Computed values

Q: What does mBEEF give for RbSn2Cl5 (I4/mcm) (remark: doubtful: it includes the strain energy of another functional's geometry)?
A: The formation energy from the elements is -1.4 eV/atom.